When CsCl-type ZrRu (r2SCAN structure) is calculated with LAK + Boltzmann transport with a constant mean free path (remark: the same calculation in r2SCAN missed its lab check), the n_H(295 K) from the magnitude of the mean Hall coefficient is 2.31 ×10²² cm⁻³ and the μ_H(295 K) per nm of mean free path is 1.51 cm² V⁻¹ s⁻¹. When an In atom (neighbours O at 2.12, 2.14, 2.15, 2.19 and 2.21 Å; H at 1.95 Å; nearest metal Ga at 3.09 Å; 1.95 Å from the defect) at an O vacancy holding one H (charge +1; as H on metal; the missing O was bonded to 3 In and 1 Ga; nearest metals In at 2.2 Å, In at 2.3 Å, Zn at 2.8 Å, In at 2.8 Å and Ga at 3.3 Å) in amorphous InGaZnO_x (In/Ga/Zn molar ratio 4/1/1) is calculated with HSE06 on r2SCAN geometries (remark: such values missed their lab check, which had only other elements; a learned potential made the glass), the ¹¹⁵In NMR quadrupolar coupling parameter C_Q is 70 MHz and the EFG asymmetry parameter η is 0.58. We ran rev-vdW-DF2 on NH2 on Mo(110) precovered with 1.1 ethylbenzene molecules per nm² (1.75 nm² cell, PhEt: ethylbenzene) (remark: this method missed its lab check on clean surfaces; the clean surface's cell may differ in width) and found that its coverage-induced change in adsorption energy from the clean surface (positive if weaker) is 0.05 eV. When a regular Zn-O bond near the interface of amorphous HfO2 on amorphous InGaZnO4 (0.4 Å into the amorphous HfO2 from interface 1, total charge 0, reaction: among the atoms of Zn-O + HF, a step that breaks Ga-O, Ga-O, Zn-O, Zn-O, O-H, Hf-O and Hf-O and forms Zn-O, O-H and Hf-O) is calculated with r2SCAN+rVV10 (remark: one path at one site in one model; not checked against measurements), the total-energy change from initial to final state is -0.15 eV. We ran harmonic transition-state theory on RPBE//rev-vdW-DF2 on the surface reaction SiHCl_ads → SiH_ads + Cl_ads on single-crystal Ni(111) and found that its log10 of the forward rate coefficient in s⁻¹ at 200 °C is 10.2, its log10 of the forward rate coefficient in s⁻¹ at 300 °C is 10.6, its log10 of the forward rate coefficient in s⁻¹ at 400 °C is 10.8 and its log₁₀(k_−1/s⁻¹), reverse step, per site with θ = 1 for each reacting adsorbate, T = 300 °C is 8.6. When ZrCp(NMe2)3 adsorbed on α-cristobalite SiO2(101) with 2.4 OSiMe3 and 2.4 OH per nm² (coverage 0.61 per nm², intact) is calculated with r2SCAN+rVV10 (remark: not checked against measurements; distant slab atoms move, so it may depend on the cell's size; one of several forms of this termination), the electronic adsorption energy ΔE_ads, exothermic negative is -0.77 eV. We ran HSE06 on an oxygen–zirconium divacancy in ordered Hf0.5Zr0.5O2 in Pc (polar orthorhombic phase, Hf and Zr in alternate (001) planes, charge -3, spin 1/2, on the O site with 1 Hf and 2 Zr at a mean 2.11 Å, about C1 symmetry, nucleus: O with 2 Zr at 2.09 to 2.27 Å and 2 Hf at 2.12 to 2.25 Å, 2.09 Å from the atom with the most spin) and found that its ¹⁷O Fermi contact term is -15.3 MHz, its anisotropic ¹⁷O hyperfine coupling constant b (A∥ = a + 2b) is -2.07 MHz, its eQV_zz/h at the ¹⁷O nucleus is -1.29 MHz, its EFG asymmetry parameter η is 0.41, its local spin population from Voronoi analysis is 0.015 electrons and its PAW-sphere s spin population of the atom is 0.002 electrons. We ran HSE06 on r2SCAN geometries on an O atom (bonded to 1 In, 1 Ga and 2 Zn; 3.52 Å from the defect) at interstitial H (charge +1; as a hydroxyl; nearest metals Ga at 2.4 Å, Ga at 2.5 Å, Ga at 2.8 Å, Ga at 2.8 Å and In at 3.2 Å) in amorphous InGaZnO_x (In/Ga/Zn molar ratio 2/3/1) (remark: such values missed their lab check; a learned potential made the glass) and found that its C_Q (e²qQ/h) of ¹⁷O is 3.29 MHz. When a Cl atom (in Cl3MoO; bonded to Mo, and to 3 W of the surface) of the adsorbed product of the step MoOCl4 → MoOCl3* + Cl* on pristine tungsten (110) substrate (coverage 0.88 per nm²) is calculated with RPBE ΔSCF on r2SCAN+rVV10 geometries (remark: its lab check passed, but had no case like this; not fully relaxed in its magnetic state; the product may have lower forms), the Cl 2p3/2 core-level binding energy relative to E_F (calibrated against one experimental peak) is 199.65 eV. We ran r2SCAN + a Boltzmann size-effect model on LiPd in P-6m2 ((0001) top surface, current along [11-20], single crystal with fully diffuse surfaces) (remark: not checked against measurements; its bulk resistivity comes from a calculation that missed its lab check) and found that its ρ(295 K) of a square wire, w = h = 5 nm is 10.3 μΩ cm, its ρ(295 K) of a square wire, w = h = 10 nm is 6.53 μΩ cm and its ρ(295 K) of a square wire, w = h = 20 nm is 4.57 μΩ cm. When a Sn atom (in Cl2Sn; bonded to 2 Cl, and to Si of the surface) of reacted SnCl4 (split into Cl2Sn (on Si) and 2 × Cl (on Si)) on clean Si(100)-p(2×2) with buckled dimers (coverage 0.85 per nm²) is calculated with PBEsol ΔSCF on r2SCAN+rVV10 geometries (remark: its lab check passed, but had no case like this; its calibration, in a metal, may not carry over; other products may be lower; less sure, as electrons probably drifted into a level that the hole pulls down), the Sn 3d5/2 binding energy (referenced to the vacuum level of the adsorbate-free surface, calibrated to one measured line) is 491.53 eV. When a Cl atom (in ClH2Si; bonded to Si) of reacted SiH2Cl2 (split into ClH2Si (on Ge) and Cl (on Ge)) on clean Ge(100)-p(2×2) with buckled dimers (coverage 0.78 per nm²) is calculated with r2SCAN+rVV10 (remark: other products may be lower), the Cl–Si bond length is 2.08 angstrom and the height z (z = 0 at the top heavy atom of the adsorbate-free surface) is 1.5 angstrom. When the gas-phase dissociative ionization e⁻ + InMe2(NMe2) → InMe(NMe2)⁺ + CH3 + 2 e⁻ is calculated with ωB97M-V//ωB97X-D3(BJ) (remark: not checked against measurements), the 0 K thermochemical threshold energy is 8.88 eV. When hydrolysis of the Si–O bond in the SiO2 cluster model Si(OH)3-OSi(OH)F2 by H2O in aqueous solution (3 further explicit waters, in pure water, associative path) is calculated with LC-ωPBE-D3(BJ)/SMD//B3LYP-D4 (remark: this method missed its lab check; in ωB97M-V/SMD it lies below a neighboring minimum, so is no barrier from that side), the Gibbs activation energy ΔG‡ of TS1 measured from the separate reactants (2 H transfers with formation of the Si-O bond, 25 °C) is 62.1 kJ/mol and the Gibbs free energy ΔG at 25 °C of the second transition state, in which the Si–O bond breaks and H is transferred, referenced to infinitely separated reactants is 67.6 kJ/mol. When the elementary step HBr* → Br* + H* over the silicon-terminated (10-11) facet of hexagonal MoSi2 is calculated with harmonic transition-state theory on optB88-vdW//rev-vdW-DF2 (remark: the same calculation in rev-vdW-DF2 missed its lab check on barriers; the surface itself rearranges), the log₁₀(k_−1/s⁻¹), reverse step, per site with θ = 1 for each reacting adsorbate, T = 300 °C is -1.1. When an O atom (bonded to 1 In and 2 Ga; 3.19 Å from the defect) at interstitial H (charge -1; as H on metal; nearest metals Ga at 1.5 Å, Zn at 2.7 Å, Ga at 2.8 Å, Ga at 3.0 Å and In at 3.0 Å) in amorphous InGaZnO4 of low density (5.24 g/cm³) is calculated with HSE06 on r2SCAN geometries (remark: such values missed their lab check; a learned potential made the glass; usually not the lowest form at this charge), the C_Q (e²qQ/h) of ¹⁷O is 3.84 MHz. When a Ga atom (bonded to 4 O; 2.41 Å from the defect) at interstitial H (charge -1; as H on metal; nearest metals Ga at 1.6 Å, Ga at 2.4 Å, Zn at 2.4 Å, Zn at 2.9 Å and In at 3.2 Å) in amorphous InGaZnO_x (In/Ga/Zn molar ratio 5/1/6) is calculated with LAK on r2SCAN geometries (remark: such values missed their lab check; a learned potential made the glass; usually not the lowest form at this charge), the ⁷¹Ga quadrupole coupling constant (C_Q) is -18.0 MHz. When the gas-phase dissociative ionization e⁻ + Mo(NtBu)H2 → MoH2 + NtBu⁺ (rearranged) + 2 e⁻ is calculated with CCSD(T)//ωB97X-D3(BJ) (remark: not checked against measurements; some of this molecule's thresholds have a large triples correction), the 0 K thermochemical threshold energy is 10.90 eV. When the reaction Ru(dmbd)(CO)3 → Ru(dmbd)(CO)2* + CO (neutral ligand's displacement; dmbd = 2,3-dimethylbutadiene) on hydroxylated (0001) surface of α-Al2O3 with a bridging OH density of 15.3 nm⁻² (1.37 nm² cell) is calculated with r2SCAN+rVV10 (remark: not checked against measurements), the reactant adsorption energy (negative if bound) is -0.64 eV, the overall reaction energy, from separated reactants to separated products is 0.60 eV, the reaction energy from separated reactants to separated products, best site found is 0.49 eV, the reaction energy from separated reactants to adsorbed products, before desorption is 0.36 eV and the desorption energy of the gaseous product is 0.24 eV. When the gas-phase reaction SiH2(C2H4) → SiH2 + C2H4 is calculated with a collision-limit estimate on ωB97M-V//PBE0-D3(BJ) (remark: not checked against measurements), the maximum possible log10 k∞ at 200 °C, k∞ in s⁻¹ is -2.7, the maximum possible log10 k∞ at 300 °C, k∞ in s⁻¹ is 0.9 and the maximum possible log10 k∞ at 400 °C, k∞ in s⁻¹ is 3.4. When In on the Hf sublattice at the 180° domain boundary on (010) in polar orthorhombic Hf0.5Zr0.5O2 (Pca2_1, No. 29) (with the tetragonal pattern reversed and the polar layers in register, which is locally Pbca, cations ordered in planes that alternate along c, charge -1, defect at (0, 0, 0) of the non-polar parent's cell, one defect per 53 Å² of wall, wall moving with oxygen crossing the cation plane) is calculated with r2SCAN+rVV10 (remark: not checked against measurements; uncorrected for its images' field, which can attract the wall), the migration barrier for the domain-wall step through the defect, easier direction is 0.844 eV, the domain-wall step barrier through the defect, harder direction is 0.874 eV, the overall barrier to wall passage through the defect, lower-barrier direction is 0.849 eV and the E_a for domain-wall motion past the defect (overall, hard direction) is 0.874 eV. We ran r2SCAN on C migration by the interstitial mechanism in Pd in Fm-3m (at the highest saddle for diffusion in three dimensions, C next to 4 Pd) (remark: run without spin, though r2SCAN would give the crystal moments) and found that its lower C vibrational frequency ħω normal to the jump path in a rigid host lattice is 89 meV and its higher C vibrational frequency ħω normal to the jump path in a rigid host lattice is 89 meV. We ran r2SCAN-D4//ωB97X-D3(BJ) on the gas-phase electron-impact dissociative ionization e + BHBr2 → BHBr⁺ + Br + 2e (remark: not checked against measurements) and found that its 0 K thermochemical threshold energy is 11.98 eV. We ran transition-state theory on r2SCAN+rVV10 on HfCl4 adsorbed on a full inhibitor layer of methanethiol (bound by MeSH → CH3S* + ½ H2; 6.3 per nm²), less one molecule per cell, on bare Ru(0001) (1.57 nm² cell, gas at 10 Pa) (remark: not checked against measurements; with estimated vibrations) and found that its base-10 logarithm of the equilibrium fractional coverage of the intact adsorbate at 250 °C, without reactions is 0.0. We ran ωB97X-D3(BJ) on the transition state of the gas-phase reaction Si(CH3)2(N(CH3)2)2 + cyclo[NHSiH2NHSiH2] → Si(CH3)2(N(CH3)2)(cyclo[NSiH2NHSiH2]) + HN(CH3)2 (singlet path; second reactant: a molecular model of a silazane ring of two Si; surface modeled: silicon nitride) and found that its length of the breaking Si–N bond is 1.91 angstrom, its breaking-bond Si-N MBO is 0.71, its length of the breaking H–N bond is 1.64 angstrom, its breaking-bond H-N MBO is 0.19, its r(Si–N) for the bond being formed is 2.44 angstrom and its Mayer bond order (MBO) of the Si–N bond being formed is 0.33. When vacancy-compensated Yb-doped Pca2₁ ZrO2, Yb on 6.25% of cation sites and vacancies on 1.56% of O sites (stress-free, one quasi-random Zr30Yb2O63 cell, lowest unconstrained path found for polarization reversal in 32 formula units) is calculated with LDA (remark: not checked against measurements), the polarization switching barrier is 21.5 meV per formula unit. When splitting of Rh(C2H5)(CO)2* into co-products Rh(CO)2* and C2H5* on the (111) face of rhodium is calculated with optB88-vdW//rev-vdW-DF2 (remark: this method puts whole depositions too far uphill), the ΔE_rxn (species adsorbed separately) is 0.11 eV. When the oxygen dangling bond (two aluminum neighbors) with added hydrogen close to the interface of amorphous Al2O3 on single-layer MoS2 (0.9 Å into the amorphous Al2O3 from interface 2) is calculated with HSE06+D3(BJ) (remark: one site in one model; a lower structure may be missing; not checked against measurements), the passivation reaction energy (negative if exothermic) exchanging atoms with H2 molecules (Fermi level at mid-gap of monolayer MoS2) is -1.51 eV. We ran r2SCAN+rVV10 on the reaction Na-O + H2O → Na-OH + H-O of one molecule with one Na-O bond in amorphous Na2Si2O5 network (at one 2.48 Å bond picked for a low transition state, with the attacked Na bonded to 4 O, and the leaving O to 1 Si and 3 Na at angles of 96°, 120° and 121° to the bond, at the transition state) (remark: a learned potential made the glass; other bonds change too; leaves out any barrier to the bond's final parting) and found that its net Bader charge of the sodium atom under attack is 0.89 e, its leaving O Bader charge is -1.49 e, its Bader charge of the molecule-derived O is -1.39 e and its atoms-in-molecules (AIM) net charge of the transferred hydrogen is 0.65 e. We ran TASK on r2SCAN+rVV10 geometries on a shorted capacitor of wurtzite Al0.67Sc0.33N (0001) between C-ended TaC(111) electrodes (8 cation planes thick, ordered alloy with zigzag chains of the rarer cation, rock-salt TaC strained to fit the film, abrupt single-domain model) (remark: the same calculation in r2SCAN+rVV10 missed its lab check; includes any change in the interface's bonding) and found that its change in electron Schottky barrier height on polarization reversal (P away from minus toward the electrode) is -0.47 eV. When one V atom on a free-standing pristine WS2 monolayer with the trigonal prismatic 1H structure is calculated with r2SCAN+rVV10 (remark: this method missed its lab check; a lower state that displaces an atom of the sheet isn't counted), the binding strength at the deepest site, measured from the isolated atom (positive if bound) is 1.94 eV and the ΔE at the most stable site vs. bulk V is 2.97 eV. We ran ωB97X-D3(BJ) on the gas-phase reaction HfCl4 + SiF(OSiH3)3 → HfCl3F + SiCl(OSiH3)3 (second reactant: a molecular model of a fluoride; surface modeled: silica) and found that its length of the reacting Hf–Cl bond in the first reactant is 2.31 angstrom, its first-reactant Mayer bond order for the Hf–Cl bond that undergoes reaction is 1.17, its Hf partial charge in the first reactant (Hirshfeld scheme) is 0.66 e, its second reactant's reacting Si–F bond length is 1.58 angstrom, its Si–F Mayer bond order in the second reactant (reacting bond) is 1.22 and its q(Si) (Hirshfeld, reacting atom of reactant 2) is 0.63 e.